Computed values

HSE06 hybrid DFT run on CuGaSTe (space group Cc) finished: minimum first-shell distance around Cu = 2.323 Å, maximum first-shell bond length around copper = 2.612 Å
HSE06+D3(BJ) run on C10H8Br2Cl2Bi2Pt (space group P-1) finished: volume per atom = 15 Å3/atom